Crystal & Case & Method & Remark & Result \\
\hline
Si(111), with one H on each top Si atom & etch step (*Si)3SiH + HBr(g) → (*Si)2SiHBr + *SiH (HBr breaking the Si-Si back bond), 1.15 nm² cell & HSE06-D3(BJ)//r2SCAN+rVV10 & r2SCAN+rVV10 missed its lab check on barriers & activation barrier (from the adsorbed state) 1.64 eV; transition-state energy (relative to the separated reactants) 1.44 eV; reverse barrier 1.53 eV; overall barrier (largest rise from any state to a later one) 1.64 eV \\
α-cristobalite SiO$_{2}$(101) terminated by 4.9 non-geminal single silanol groups per nm² & reaction O-SiHCl2* + H2O → O-SiHCl(OH)* + HCl (co-reactant's ligand exchange; following O-H* + SiHCl3 → O-SiHCl2* + HCl; the grafted Si is bonded to one O of the surface), 1.63 nm² supercell & RPBE//r2SCAN+rVV10 & r2SCAN+rVV10 missed its lab check on barriers; the saddle covers only part of the step & activation barrier (from the adsorbed state) 0.56 eV; transition-state energy (relative to the separated reactants) 0.20 eV; reverse barrier (from the adsorbed products) 0.44 eV \\